As2NaPa in No. 166
functional: r2SCAN+rVV10
energy of formation: -0.95 eV per atom